Calculated properties

| Formula | Symmetry | System | lab value | Theory | Remark | Result |
|---|---|---|---|---|---|---|
| rhombohedral LaIrAl<sub>2</sub> | R3m, #160 | Ni<sub>Ir</sub>, 1 in every 16 substituted | - | DFT-HSE06 | - | substitution energy E<sub>sub</sub> 1.31 eV |
| γ-GaSe | - | Mg<sub>Ga</sub> (site 1 of 2), 1 in every 14 substituted | - | r2SCAN+rVV10 | - | substitution energy E<sub>sub</sub> 0.07 eV |
| orthorhombic Hf<sub>3</sub>TiPt<sub>6</sub>Ni<sub>6</sub> | Fmm2, #42 | - | - | DFT-r2SCAN | - | average volume per atom 14.1 Å^3/atom |
| tetragonal Y<sub>2</sub>CuNi<sub>3</sub>Ge<sub>4</sub> | P-4m2, #115 | neutral V<sub>Ge</sub> (site 1 of 3), 30-atom supercell, referenced to the pure elements | - | DFT-PBEsol | - | formation enthalpy 1.92 eV |
| orthorhombic W<sub>2</sub>Mo<sub>2</sub>CrC<sub>5</sub> | Amm2, #38 | O<sub>C</sub> (site 4 of 5), 1 in every 25 substituted | - | DFT-r2SCAN | - | lattice parameter along the a axis 2.797 Å; length of lattice vector b 2.878 Å; c-axis lattice parameter 24.79 Å; avg. dopant–NN distance (6 neighbors) 2.211 Å; change in average atomic volume -0.036 % |
| monoclinic Co<sub>3</sub>NiP<sub>4</sub> | Pm, #6 | neutral V<sub>P</sub> (next to 4 Co and 2 Ni), 32-atom supercell, referenced to the pure elements | - | DFT-HSE06 | doubtful: it includes the strain energy of another functional's geometry | formation enthalpy 0.71 eV |
| trigonal LaPbSbO<sub>6</sub> | P312, #149 | neutral Cu<sub>i</sub>, 27 atoms per supercell | - | DFT-HSE06 | doubtful | theoretical widest DOS gap near the Fermi level E<sub>F</sub> 1.304 eV |
| Mn2Fe2Co3 | I4/mmm | (001) surface, 9.9 Å film | - | DFT-PBEsol | - | net magnetic moment μ 2.55 μB per atom |
| trigonal Sc<sub>3</sub>Sb<sub>2</sub>S | P-3m1, #164 | neutral V<sub>S</sub>, 24 atoms per supercell | - | AM05 | - | density of states within about 0.4 eV of the Fermi energy 0.431 states/eV per atom |
| monoclinic YPd<sub>4</sub>Zn<sub>8</sub> | C2/m, #12 | - | - | DFT (LDA) | - | density of states within about 0.4 eV of the Fermi energy 0.444 states/eV per atom |
| orthorhombic CaPtH4 (calcium platinum hydride) | Immm | (100) surface plane, film thickness 9.6 Å | - | HISS+SOC | - | E<sub>vac</sub> − E<sub>VBM</sub> 5.87 eV |
| (10-11) rhombohedral Pt<sub>2</sub>Ag<sub>3</sub> surface | R-3m, #166 | 9.6 Å thick film | - | r2SCAN+SOC | - | work function φ 4.76 eV |
| (100) tetragonal TiSiO<sub>4</sub> surface | P-42<sub>1</sub>m, #113 | 6.6 Å thick film | - | DFT-PBEsol | - | E<sub>vac</sub> − E<sub>VBM</sub> 7.72 eV |
| (100) tetragonal Nb<sub>2</sub>S surface | P4/nmm, #129 | 6.7 Å thick film | - | DFT (LDA) | - | density of states within about 0.2 eV of the Fermi energy 1.016 states/eV per atom |
| trigonal FeCo<sub>8</sub>Ni<sub>3</sub> | P-31m, #162 | - | - | MEAM (force field) | without LO-TO splitting | top zone-centre optical mode 309 cm⁻¹ |
| Nb5Si3 | P63/mcm | Bi substituting for Si, 1 in 12 | - | DFT-r2SCAN | - | lattice parameter along the a axis 7.596 Å; c-axis lattice parameter 5.291 Å; avg. dopant–NN distance (11 neighbors) 2.933 Å; change in average atomic volume 2.364 % |
| (101) tetragonal CaCu<sub>8</sub>As<sub>4</sub> surface | I4/m, #87 | 3.6 Å thick film | - | r2SCAN+rVV10 | - | density of states within about 0.2 eV of the Fermi energy 0.526 states/eV per atom |
| orthorhombic AgHS | Aem2, #39 | sheet, 2L | - | rVV10 | - | energy of cleavage 0.42 J/m² |
| orthorhombic Rb<sub>3</sub>NbS<sub>2</sub>Te<sub>2</sub> | Fmm2, #42 | - | - | DFT (LDA) | doubtful | hole effective mass (harmonic mean over directions) 0.895 m0 |
| La<sub>2</sub>Ni<sub>3</sub>Si<sub>2</sub> | - | (001) film, slab thickness of about 12 Å, surface indexed in the ordered cell | - | DFT-r2SCAN | - | density of states within about 0.2 eV of the Fermi energy 0.641 states/eV per atom |
| Nb4AlC3 | P63/mmc | Cd substituting for Nb (3-fold site), 12.5% Cd | - | optB86b-vdW | - | density of states within about 0.4 eV of the Fermi energy 0.332 states/eV per atom |
| K2S2O5 | P21/m | - | formation enthalpy -362.6 kcal/mol, or -1.747 eV/atom (298 K) | DFT (LDA) | doubtful: it includes the strain energy of another functional's geometry | ΔE<sub>f</sub> -1.81 eV atom⁻¹ |
| (110) monoclinic FeBi<sub>2</sub>F<sub>8</sub> surface | C2/m, #12 | 11.5 Å thick film | - | DFT-HSE06 | - | mean nearest-neighbor separation 2.097 Å; height difference between the highest and lowest nuclei in the film 11.22 Å; min. internuclear distance 2.011 Å |
| Pd2Pt6Si | Immm | - | - | SOGGA | - | theoretical E<sub>g</sub> 0.00 eV |
| tetragonal SrRh<sub>4</sub>P<sub>3</sub> | P4/mmm, #123 | Se<sub>P</sub> (4-fold site), 1 in every 12 substituted | - | DFT-PBEsol | - | density of states within about 0.4 eV of the Fermi energy 0.392 states/eV per atom |
| Co3AuN | Pm-3m, #221 | - | - | PET-OMat-S (machine-learned potential) | - | average volume per atom 11.3 Å^3/atom |
| monoclinic Ga<sub>4</sub>Al<sub>4</sub>N<sub>7</sub>P | Pm, #6 | Si<sub>Al</sub> (site 1 of 4), 1 in every 8 substituted | - | DFT-r2SCAN | - | lattice parameter along the a axis 5.594 Å; length of lattice vector b 3.225 Å; c-axis lattice parameter 10.63 Å; avg. dopant–NN distance (3 neighbors) 1.798 Å; change in average atomic volume 0.415 % |
| cubic Fr<sub>2</sub>AgF<sub>6</sub> | Fm-3m, #225 | neutral V<sub>Ag</sub>, 36 atoms per supercell | - | DFT-PBEsol | doubtful: the average over energy may be far from the value at the Fermi level itself, and can even change the other way | density of states within about 0.4 eV of the Fermi energy 1.518 states/eV per atom |
| (100) tetragonal Ta<sub>8</sub>Pt surface | I4/mmm, #139 | 14.4 Å thick film | - | DFT-r2SCAN | - | theoretical E<sub>g</sub> 0.00 eV |
| Au3Ge2 | P-1 | (100) surface, 9.8 Å film | - | DFT-r2SCAN | - | density of states within about 0.2 eV of the Fermi energy 0.367 states/eV per atom |
| SrPdSi | P213 | (001) surface, 9.7 Å film | - | DFT-HSE06 | - | work function φ 3.23 eV |
| monoclinic TiV<sub>3</sub>C<sub>2</sub>AsP | Cm, #8 | - | - | DFT-PBEsol | - | ΔE<sub>f</sub> -0.81 eV atom⁻¹ |